Simulation summary

r2SCAN+U, harmonic gives Fe3O4 (I41/amd) a softest zone-centre optic mode frequency (r²SCAN+U, negative when imaginary) of 126 cm-1, a highest Γ-point phonon frequency without LO-TO splitting (r2SCAN+U) of 647 cm-1, a min ωph(q) over cell-doubling q (r2SCAN+U, < 0 if imaginary) of 70 cm-1, a largest imaginary phonon frequency (r2SCAN+U, reported as negative, 0 if none) of 0 cm-1, an upper limit of the r²SCAN+U phonon spectrum of 649 cm-1 and an average phonon frequency (r2SCAN+U) of 342 cm-1. Experiment gives Fe3O4 (inverse spinel, Fd-3m) a highest zone-centre phonon of 664.9 cm⁻¹ (A1g Raman mode, Raman spectroscopy).
r2SCAN+rVV10 gives manganese(II) selenite (Pnma) a maximum altermagnetic spin splitting of 0.05 eV, an average altermagnetic spin splitting of 0.010 eV and a stabilization energy of the best altermagnetic state over the best non-altermagnetic state of 10.7 meV per magnetic atom.